Calculated properties

1. wurtzite zinc oxide [#186], nearest-neighbor V_Zn–Cu_Zn pair, charge +1, spin 2, about C1 symmetry, nucleus: Cu with 4 O at 1.82 to 1.94 Å, part of the defect and with the most spin: HSE06 (remark: the ground state is unsure; sensitive to the k-mesh) spin-up minus spin-down electron count in the atom's Voronoi cell 0.989 electrons, net s-electron spin within the atom's projector augmented-wave sphere -0.007 electrons, spin-up minus spin-down p occupation in the atom's PAW sphere 0.015 electrons, integrated d spin density inside the atomic PAW sphere 0.964 electrons
2. α-quartz silica [#154], nearest-neighbor H_i–P_Si pair, charge -1, spin 1/2, about C1 symmetry, nucleus: Si with 4 O at 1.59 to 1.63 Å, 2.96 Å from the atom with the most spin: DD-PBE0 on HSE06 geometries (remark: this charge is never the stable one) spin-up minus spin-down electron count in the atom's Voronoi cell 0.001 electrons
3. diamond cubic Si [Fd-3m], C on Si's site next to interstitial Co, charge 0, spin 1/2, about C2v symmetry, nucleus: Si with 1 C at 1.99 Å, 1 Co at 2.37 Å and 3 Si at 2.44 to 2.46 Å, 2.37 Å from the atom with the most spin, mean of 2 alike: r²SCAN on HSE06 geometries spin-up minus spin-down electron count in the atom's Voronoi cell 0.015 electrons
4. HfSiO4 (hafnium silicate) [#141], nearest-neighbor H_i–V_O pair, charge 0, spin 1/2, about Cs symmetry, nucleus: Hf with 7 O at 2.10 to 2.31 Å and 1 H at 2.33 Å, 3.66 Å from the atom with the most spin: r²SCAN on HSE06 geometries (remark: this charge is never the stable one) spin-up minus spin-down electron count in the atom's Voronoi cell 0.191 electrons
5. monoclinic hafnium oxide [#14], nearest-neighbor O_i–Si_Hf pair, charge -1, spin 1/2, about C1 symmetry, nucleus: Si with 4 O at 1.63 to 1.66 Å, part of the defect, 3.09 Å from the atom with the most spin: HSE06 (remark: this charge is never the stable one) spin-up minus spin-down electron count in the atom's Voronoi cell 0.012 electrons, net s-electron spin within the atom's projector augmented-wave sphere -0.001 electrons, spin-up minus spin-down p occupation in the atom's PAW sphere 0.001 electrons, integrated d spin density inside the atomic PAW sphere 0.007 electrons
6. 4H-silicon carbide [#186], nearest-neighbor V_C–As_Si pair, 4H polytype, charge 0, spin 1/2, on the hexagonal site of Si and the quasi-cubic site of C, about Cs symmetry, nucleus: C with 4 Si at 1.87 to 1.90 Å, 1.88 Å from the atom with the most spin, mean of 2 alike: r²SCAN on HSE06 geometries spin-up minus spin-down electron count in the atom's Voronoi cell 0.039 electrons
7. hexagonal lanthanum oxide, O_i defect, charge +1, spin 1/2, about Ci symmetry, nucleus: La with 7 O at 2.29 to 2.73 Å, 2.6 Å from the atom with the most spin, mean of 2 alike: DD-PBE0 on HSE06 geometries (remark: this charge is never the stable one) spin-up minus spin-down electron count in the atom's Voronoi cell 0.000 electrons
8. beta-Si3N4 [P63/m], Ga on Si's site, charge 0, spin 1/2, about Cs symmetry, nucleus: Si with 4 N at 1.73 to 1.74 Å, 3.35 Å from the atom with the most spin, mean of 4 alike: r²SCAN on HSE06 geometries spin-up minus spin-down electron count in the atom's Voronoi cell 0.000 electrons
9. zinc-blende SiGe, nearest-neighbor V_Si–B_Ge pair, an ordered alloy, charge 0, spin 1/2, about Cs symmetry, nucleus: Si with 4 Ge at 2.40 to 2.41 Å, 6.08 Å from the atom with the most spin, mean of 2 alike: HSE06 spin-up minus spin-down electron count in the atom's Voronoi cell 0.020 electrons, net s-electron spin within the atom's projector augmented-wave sphere 0.001 electrons, spin-up minus spin-down p occupation in the atom's PAW sphere 0.007 electrons
10. monoclinic ZrO2 [P21/c], F on O's site, charge 0, spin 1/2, on the O site with 3 Zr at a mean 2.09 Å, about C1 symmetry, nucleus: Zr with 6 O at 2.09 to 2.29 Å and 1 F at 2.22 Å, with the most spin: HSE06 spin-up minus spin-down electron count in the atom's Voronoi cell 0.336 electrons, net s-electron spin within the atom's projector augmented-wave sphere 0.027 electrons, integrated d spin density inside the atomic PAW sphere 0.251 electrons, f-orbital spin population in the atom's PAW sphere 0.001 electrons
11. beta-gallium oxide, Co_Ga defect, charge -1, spin 3/2, on the Ga site with 6 O at a mean 2.00 Å, about Cs symmetry, nucleus: O with 3 Ga at 1.84 to 2.03 Å and 1 Co at 2.09 Å, 2.09 Å from the atom with the most spin, mean of 3 alike: r²SCAN on HSE06 geometries spin-up minus spin-down electron count in the atom's Voronoi cell 0.040 electrons
12. Si2N2O (disilicon dinitride oxide) [#36], nearest-neighbor H_i–H_i pair, charge +1, spin 1/2, about C1 symmetry, nucleus: Si with 1 O at 1.62 Å and 3 N at 1.72 to 1.73 Å, 2.72 Å from the atom with the most spin: r²SCAN on HSE06 geometries (remark: this charge is never the stable one) spin-up minus spin-down electron count in the atom's Voronoi cell -0.002 electrons
13. bixbyite indium oxide [#206], nearest-neighbor Si_In–N_O pair, charge +1, spin 1/2, on the In site with 6 O at a mean 2.19 Å, about C1 symmetry, nucleus: Si with 4 O at 1.68 to 1.69 Å, part of the defect, 2.82 Å from the atom with the most spin: r²SCAN on HSE06 geometries (remark: this charge is never the stable one) spin-up minus spin-down electron count in the atom's Voronoi cell -0.003 electrons
14. InGaZnO4 (IGZO) [#10], P_O defect, Ga and Zn ordered in rows, charge 0, spin 1/2, on the O site with 2 Ga and 2 Zn at a mean 2.03 Å, about Cs symmetry, nucleus: P with 2 Ga at 2.21 Å and 2 Zn at 2.22 to 2.42 Å, part of the defect and with the most spin: DD-PBE0 on HSE06 geometries (remark: this charge is never the stable one) spin-up minus spin-down electron count in the atom's Voronoi cell 0.582 electrons
15. ZrSiO4 [I41/amd], vacancy of O, charge -1, spin 1/2, about Cs symmetry, nucleus: Si with 3 O at 1.68 to 1.69 Å, 3.25 Å from the atom with the most spin: r²SCAN on HSE06 geometries spin-up minus spin-down electron count in the atom's Voronoi cell 0.037 electrons